DFT results

| Formula | Symmetry | Method | Result |
|---|---|---|---|
| tetragonal Ca₄Sb₂Te | I4̄2d | r2SCAN+SOC | intrinsic a-axis conductivity normalised by the relaxation time τ at 900 K 0.0021 ×10¹⁸ per Ω m s; c-axis electrical conductivity per relaxation time σ/τ of the undoped material at 900 K 0.0019 ×10¹⁸ per Ω m s |
| cubic Ga₄As₃P | P4̄3m | r2SCAN+SOC | σ/τ (undoped, 900 K) 0.0032 ×10¹⁸ per Ω m s |